Q: What does r²SCAN give for the (010) surface of In5GaAs6 in Cm (19.5 Å film)?
A: The ionization energy is 5.05 eV.

Task: estimate the r2SCAN+rVV10 result for the (010) SnAg₂BaS₄ surface in I222 (film 7.1 angstroms in thickness).
Answer: ionization energy 5.94 eV

Q: What does PBEsol+U give for an indium dopant on a tin site (InSn) in SnGeO₄ in Cmmm (1-in-4 replacement)?
A: The calculated widest gap near the Fermi level is 1.117 eV and the calculated gap between filled and empty levels is 0.000 eV.

Task: estimate the PBE result for Ni₃FeB₄ in Amm2.
Answer: net magnetic moment 0.12 μB/atom

Q: What does MACE-MPA-0+D3(BJ) (machine-learned potential) give for ZnMg₄O₅ in C2/m?
A: The volume is 9.4 Å³/atom.

Q: What does PBE give for a gallium dopant on an aluminum site (GaAl) in AlInP₂ in P4̄m2 (1-in-8 replacement)?
A: The lattice constant a is 4.044 Å, the lattice constant c is 5.739 Å, the mean distance from the doped site to its 4 nearest neighbours is 2.413 Å and the change in volume per atom is 0.056 %.

Q: What does PBEsol give for Au substituting for Pd (site 1 of 3) in Pt2Pd4Si3 in Amm2 (1 in 16)?
A: The lattice constant a is 3.556 Å, the lattice constant b is 11.17 Å, the lattice constant c is 6.428 Å, the mean distance from the doped site to its 4 nearest neighbours is 2.507 Å and the change in volume per atom is 0.654 %.

Task: estimate the PBEsol result for the (110) Mo₃Nb₂ surface in C2/m (film 12.7 angstroms in thickness).
Answer: surface energy 3.19 J/m2

Q: What does PBE+D3(BJ) give for Al3Ga3Sb2As4 in P3m1?
A: The calculated band gap is 0.00 eV.

Q: What does PBE+D3(BJ) give for Bi₂Sb₂STe₅ in Pm?
A: The volume is 31.2 Å³/atom.

Task: estimate the Stillinger-Weber (force field) result for Zn₅S₄Se in Cm (remark: without LO-TO splitting).
Answer: highest zone-center phonon frequency 462 cm-1

Q: What does SevenNet-0 (machine-learned potential) give for the (100) GaNi₂Sb surface in Pmn2₁ (film 7.3 angstroms in thickness)?
A: The surface energy is 1.05 J/m2.